formula; symmetry; system; method; remark; electric dipole moment of one repeat length of step (positive for work function change ΔΦ < 0) [D]
titanium nitride (TiN); Fm-3m, no. 225; surface step with line direction [011] on the (100) plane, (5 -1 1) vicinal model, 7.4 Å terrace width, non-reconstructed one-layer step, energetically preferred edge termination in PBEsol halfway between the chemical potential limits, 3-coordinate N as its lowest-coordinated atom, nitrogen surplus of 0.5 atoms per edge repeat referenced to crystal and terraces; RPBE on rescaled PBEsol geometries; such dipoles came out smaller than the few measured ones; -0.646
ruthenium aluminide (RuAl); Pm-3m, no. 221; surface step with line direction [1-11] on the (110) plane, no reconstruction, monolayer-high, from the (4 3 -1) vicinal surface with 8.5 Å wide terraces; r2SCAN+rVV10 on rescaled PBEsol geometries; "run without spin, though a magnetic state lies lower; such dipoles came out smaller than the few measured ones"; 0.085
copper (Cu); Fm-3m, no. 225; loosely packed step along the [11-2] direction on the (111) facet, no reconstruction, monolayer-high, from the (243) vicinal surface with 7.6 Å wide terraces; LDA on rescaled PBEsol geometries; such dipoles came out smaller than the few measured ones; 0.287
silver (Ag); Fm-3m, no. 225; surface step with line direction [1-10] on the (110) plane, no reconstruction, monolayer-high, from the (7 7 -1) vicinal surface with 14.2 Å wide terraces; GGA-PBEsol; "rough, as it depends on the slab's thickness; such dipoles came out smaller than the few measured ones"; 0.001
tantalum (Ta); Im-3m, no. 229; surface step with line direction [1-10] on the (110) plane, no reconstruction, monolayer-high, from the (3 3 -2) vicinal surface with 4.9 Å wide terraces; LDA on rescaled PBEsol geometries; such dipoles came out smaller than the few measured ones; 0.500
Al; Fm-3m; A step (close-packed, with a square microfacet) on the (111) surface, unreconstructed, one layer high, from the vicinal (223) surface with terraces 11.5 Å wide; r2SCAN+rVV10 on rescaled PBEsol geometries; such dipoles came out smaller than the few measured ones; -0.072
nickel disilicide (NiSi2); -; B-steps, running along a close-packed direction with triangular microfacets, on the (111) surface, fluorite structure, unreconstructed, terrace ending in a whole Si-Ni-Si layer, one layer high, from the vicinal (331) surface with terraces 7.7 Å wide, third lowest-energy edge termination in PBEsol at midway chemical potentials, whose least coordinated atom is Si with 4 neighbours, with 1 more Si atom per period than the crystal and its terraces would have; LDA on rescaled PBEsol geometries; such dipoles came out smaller than the few measured ones; -0.316
molybdenum disilicide (MoSi2); -; surface step with line direction [001] on the (110) plane, C11b structure, unreconstructed, one layer high, from the vicinal (210) surface with terraces 6.8 Å wide; r2SCAN+rVV10 on rescaled PBEsol geometries; such dipoles came out smaller than the few measured ones; -0.780
iridium (Ir); Fm-3m, no. 225; B-steps, running along a close-packed direction with triangular microfacets, on the (111) surface, no reconstruction, monolayer-high, from the (553) vicinal surface with 10.2 Å wide terraces; RPBE on rescaled PBEsol geometries; such dipoles came out smaller than the few measured ones; 0.211
nickel monoaluminide (NiAl); Pm-3m, no. 221; surface step with line direction [001] on the (110) plane, (430) vicinal model, 14.2 Å terrace width, non-reconstructed one-layer step, energetically preferred edge termination in PBEsol halfway between the chemical potential limits, 8-coordinate Al as its lowest-coordinated atom, aluminum surplus of 0.5 atoms per edge repeat referenced to crystal and terraces; GGA-PBEsol; such dipoles came out smaller than the few measured ones; 0.266
tungsten (W); Im-3m, no. 229; surface step with line direction [1-11] on the (110) plane, no reconstruction, monolayer-high, from the (6 5 -1) vicinal surface with 14.2 Å wide terraces; r2SCAN+rVV10 on rescaled PBEsol geometries; such dipoles came out smaller than the few measured ones; 0.176
CoSi2; -; B step (close-packed, with a triangular microfacet) on the (111) surface, fluorite structure, unreconstructed, terrace ending in a whole Si-Co-Si layer, one layer high, from the vicinal (331) surface with terraces 7.6 Å wide, third lowest-energy edge termination in PBEsol at midway chemical potentials, whose least coordinated atom is Co with 4 neighbours, with 1 fewer Si atom per period than the crystal and its terraces would have; RPBE on rescaled PBEsol geometries; such dipoles came out smaller than the few measured ones; 0.476
Ru; P63/mmc; step along [-12-10] on the (10-10) surface, unreconstructed, terrace ending in a close pair of planes, one layer high, from the vicinal (20-21) surface with terraces 8.5 Å wide, lowest-energy edge termination in PBEsol, whose least coordinated atom is Ru with 8 neighbours; LDA on rescaled PBEsol geometries; such dipoles came out smaller than the few measured ones; -0.041
Mo; Im-3m; step along [010] on the (100) surface, unreconstructed, one layer high, from the vicinal (301) surface with terraces 4.7 Å wide; r2SCAN+rVV10 on rescaled PBEsol geometries; such dipoles came out smaller than the few measured ones; -0.017
titanium (Ti); P6_3/mmc, no. 194; alternating A- and B-type close-packed steps on the (0001) surface, vicinal (01-14), 5.0 Å terraces, step height 1 ML, no reconstruction, avg. of 2 alternating steps; r2SCAN+rVV10 on rescaled PBEsol geometries; such dipoles came out smaller than the few measured ones; 0.375
scandium trialuminide (Al3Sc); -; B-steps, running along a close-packed direction with triangular microfacets, on the (111) surface, L12 structure, unreconstructed, one layer high, from the vicinal (221) surface with terraces 8.3 Å wide, lowest-energy edge termination in PBEsol at midway chemical potentials, whose least coordinated atom is Sc with 7 neighbours, with 0.33 more Sc atoms per period than the crystal and its terraces would have; GGA-PBEsol; such dipoles came out smaller than the few measured ones; 0.530
tungsten disilicide (WSi2); -; surface step with line direction [001] on the (110) plane, C11b structure, unreconstructed, one layer high, from the vicinal (530) surface with terraces 9.1 Å wide; r2SCAN+rVV10 on rescaled PBEsol geometries; such dipoles came out smaller than the few measured ones; -0.676
cobalt (Co); P6_3/mmc, no. 194; loosely packed step along the [1-100] direction on the (0001) facet, vicinal (11-28), 4.9 Å terraces, step height 1 ML, no reconstruction, avg. of 2 alternating steps; LDA on rescaled PBEsol geometries; such dipoles came out smaller than the few measured ones; 0.340